## sigma-5 (210)[001] symmetric tilt grain boundary in fcc Ir with Ge impurity, solute concentration at the boundary of 1 atom/0.83 nm²
RPBE results
remark: only its sign in r2SCAN was checked against measurements; the fracture surfaces are metastable
Rice-Wang change in work of separation per solute atom, solute at its most stable site on either fracture surface (negative if embrittling): -1.32 eV